formula	symmetry	theory	result
tetragonal RuRh$_5$	P4/mmm, tetragonal	r2SCAN	average Bader charge of Ru 0.18 e; average Bader charge of Rh -0.04 e
ScZr2InN	P4/mmm	r2SCAN	scandium 3d density of states at the Fermi energy per eV per scandium atom 0.64; zirconium 4d density of states at the Fermi energy per eV per zirconium atom 1.00; indium 5s density of states at the Fermi energy per eV per indium atom 0.003; indium 5p density of states at the Fermi energy per eV per indium atom 0.061; nitrogen 2p density of states at the Fermi energy per eV per nitrogen atom 0.068
monoclinic Na$_2$BaHfF$_8$	P2/m, monoclinic	r2SCAN+SOC	r²SCAN bandgap including SOC 5.83 eV
monoclinic Sr$_4$Mg$_3$Ga$_2$	C2/m, monoclinic	r2SCAN	imaginary part of the interband dielectric function at 0.5 eV 78; imaginary part of the interband dielectric function at 0.75 eV 54; imaginary part of the interband dielectric function at 1 eV 37; imaginary part of the interband dielectric function at 1.25 eV 27; imaginary part of the interband dielectric function at 1.5 eV 19; imaginary part of the interband dielectric function at 2 eV 11
Y2MgSe	R-3m	r2SCAN+rVV10	first-neighbor distance r(Y–Se) 2.84 angstrom; first-neighbor distance r(Y–Mg) 3.29 angstrom
tetragonal Ru$_2$TaGe	I4/mmm, tetragonal	r2SCAN	enthalpy of formation -0.36 eV/atom
KBiP4O12	P21/c	r2SCAN	absolute value of eQV_zz/h at the bismuth nucleus 134 MHz; highest Bi NQR frequency 21.6 MHz
AgPt2S4	Fd-3m	r2SCAN	imaginary part of the interband dielectric function at 0.5 eV 20; imaginary part of the interband dielectric function at 0.75 eV 12; imaginary part of the interband dielectric function at 1 eV 3.9; imaginary part of the interband dielectric function at 1.25 eV 0.85; imaginary part of the interband dielectric function at 1.5 eV 0.24; imaginary part of the interband dielectric function at 2 eV 10